Computed values

Task: estimate the HSE06-D3(BJ)//r2SCAN+rVV10 with a CCSD(T) cluster correction result for the etch step (*O)3SiH + HF(g) → (*O)3SiF + H2(g) (HF replacing H) on α-cristobalite SiO2(101) with 4.9 Si-H per nm² (A_cell = 1.63 nm²) (remark: r2SCAN+rVV10 missed its lab check on barriers).
Answer: barrier height ΔE‡ above the adsorbed pre-reaction complex 1.74 eV, transition-state energy relative to the separated reactants 1.51 eV and activation energy of the reverse reaction starting from the adsorbed products 3.02 eV